Simulation summary

crystal & space group & case & measured & functional & remark & result \\
\hline
Rh$_8$Cu & I4/mmm & (110) surface, 11.3 Å film & - & r2SCAN+D3(BJ) & - & work function φ 5.09 eV \\
SnS2 & I-42d & (110) surface, 6.1 Å film & - & PET-OMat-S (machine-learned potential) & - & surface energy per unit area 0.30 J m⁻² \\
CuSbF$_6$ (copper(I) hexafluoroantimonate) & Fm$\bar{3}$m & neutral native Cu interstitial, 32-atom cell & - & DFT (PBEsol) & - & density of states N(E) averaged over approximately E$_F$ ± 0.4 eV 0.415 states/eV per atom; total magnetization of the cell 0.000 Bohr magnetons; largest local spin magnetic moment μ$_{spin}$ 0.000 Bohr magnetons \\
CaAu$_2$AgZn$_2$ & P$\bar{3}$m1 & - & - & DFT (PBEsol) & - & density of states N(E) averaged over approximately E$_F$ ± 0.4 eV 0.359 states/eV per atom \\
Sc3InN4 & Cmmm & neutral Sc vacancy (site 2 of 3), 32-atom cell & - & r2SCAN+D3(BJ) & doubtful: the moment doesn't fit the electron count, so bands are partly filled on this k-mesh & total magnetization of the cell 2.699 Bohr magnetons; largest local spin magnetic moment μ$_{spin}$ 0.355 Bohr magnetons \\
Sc2Rh6B & Fm-3m & neutral Sc vacancy, 36-atom cell & - & hybrid DFT (HSE06) & - & density of states N(E) averaged over approximately E$_F$ ± 0.4 eV 0.571 states/eV per atom \\
YAgPd$_6$O$_8$ & Pm$\bar{3}$ & neutral H interstitial, 32-atom cell, from the pure elements & - & MS-B86bl & doubtful: it includes the strain energy of another functional's geometry & energy of formation 0.89 eV \\
Rb3PtO4 & I4/mmm & neutral O vacancy, 32-atom cell, from the pure elements & - & r2SCAN+rVV10 & - & energy of formation 0.67 eV \\
Ni$_2$Al$_5$ & C2/c & (001) surface, 9.9 Å film & - & hybrid DFT (HSE06) & - & calculated band gap E$_g$ 0.00 eV \\
Rb$_2$KRhCl$_6$ & P$\bar{3}$m1 & neutral H interstitial, 30-atom cell & - & DFT (r2SCAN) & - & total magnetization of the cell 1 Bohr magnetons; largest local spin magnetic moment μ$_{spin}$ 0.749 Bohr magnetons \\
Cd4SnS5 & I4/mmm & - & - & hybrid DFT (HSE06) & - & density of states N(E) averaged over approximately E$_F$ ± 0.2 eV 0.065 states/eV per atom \\
SnAt$_2$ & P6$_3$mc & freestanding sheet, 2 layers & - & hybrid DFT (HSE06) & - & conduction-band effective mass 0.18 m₀ \\
BaPt$_2$P & I4$_1$/amd & neutral Ba vacancy, 32-atom cell & - & DFT (PBEsol) & - & density of states N(E) averaged over approximately E$_F$ ± 0.4 eV 0.441 states/eV per atom \\
Cu2PrGe2 & I4/mmm & - & ordered moment = 2.53 μB (for Pr) & DFT (r2SCAN) & - & density of states N(E) averaged over approximately E$_F$ ± 0.2 eV 0.453 states/eV per atom; spin polarization around the Fermi energy 33.05 %; largest local spin magnetic moment μ$_{spin}$ 1.999 Bohr magnetons \\
CaNi$_2$In$_2$ & C2/m & (010) surface, 11.9 Å film & - & HSE12s & - & work function φ 3.64 eV \\
Cd6SSe2Te3 & P-4m2 & neutral S interstitial, 24-atom cell & - & TM & - & calculated widest DOS gap near the Fermi level E$_F$ 0.767 eV; calculated energy of the lowest unoccupied state relative to the highest occupied state 0.767 eV \\
Sn3GeS4Se4 & - & neutral S-on-Se antisite (site 3 of 4) in a sheet, 36-atom cell, from the pure elements & - & PET-MAD-S 1.6 (machine-learned potential) & - & energy of formation -0.18 eV \\
SbBO$_3$ & P$\bar{1}$ & freestanding sheet, 4 layers & - & HSE06+D3(BJ) & - & conduction-band effective mass 1.29 m₀ \\
Li5ReO6 & C2/m & Pb substituting for Li (site 1 of 3), 1 in 20 & - & AM05 & - & total magnetization of the cell 0.998 Bohr magnetons; largest local spin magnetic moment μ$_{spin}$ 0.268 Bohr magnetons \\
La$_8$Ir$_3$Te$_4$Se & R$\bar{3}$m & - & - & r2SCAN+rVV10+SOC & - & density of states N(E) averaged over approximately E$_F$ ± 0.4 eV 0.660 states/eV per atom \\
Ag$_4$C$_4$N$_4$TeS$_3$ & Pm & - & - & PET-MAD-S 1.6 (machine-learned potential) & - & maximum zone-centre vibrational frequency of the computational cell 2130 cm⁻¹; energy of mixing ΔE$_{mix}$ (reference states: AgCNS and AgCNTe, both in space group Pnnm) 6.066 meV atom⁻¹ \\
Hf3ZrS2Se6 & Pm & - & - & rVV10 & - & cell volume per atom 25.2 Å³ per atom \\
K$_2$AuBr$_4$ & P4/mmm & neutral Au-on-Br antisite, 28-atom cell & - & r2SCAN+SOC & - & density of states N(E) averaged over approximately E$_F$ ± 0.4 eV 0.179 states/eV per atom \\
Pt$_6$Ni$_2$Al & - & (001) thin film, about 8 Å thick (on the ordered crystal's own axes) & - & PBEsol+SOC & - & net spin moment 0.00 μB per atom \\
Ca$_4$Sn$_2$N & I4$_1$/amd & P atom occupying a N lattice site, 1 in 4 & - & DFT-LDA & - & density of states N(E) averaged over approximately E$_F$ ± 0.4 eV 0.477 states/eV per atom \\
Ti$_6$N & P$\bar{3}$1m & O atom occupying a N lattice site, 1 in 4 & - & DFT (PBEsol) & - & energy of substitution -1.82 eV \\
RuIr$_3$ & R$\bar{3}$m & (11$\bar{2}$0) surface, 6.7 Å film & - & DFT (PBEsol) & - & surface energy per unit area 3.38 J m⁻² \\
Ga6N2PAs3 & P1 & - & - & hybrid DFT (HSE06) & - & density of states N(E) averaged over approximately E$_F$ ± 0.4 eV 0.030 states/eV per atom \\
TiMn3Co4 & Im-3m & - & - & RPA@PBEsol & doubtful: it includes the strain energy of another functional's geometry & ΔH$_f$ -0.21 eV per atom \\
NbW2Mo4 & I4mm & (110) surface, 11.1 Å film & - & HISS & - & work function φ 4.66 eV \\
ScCoC$_2$ & P4/nmm & (100) surface, 5.0 Å film & - & hybrid DFT (HSE06) & doubtful: it includes the strain energy of another functional's geometry & surface energy per unit area 2.48 J m⁻² \\
AuCuGa$_2$O$_4$ & P$\bar{6}$m2 & (11$\bar{2}$0) surface, 4.5 Å film & - & DFT (r2SCAN) & - & surface energy per unit area 1.21 J m⁻² \\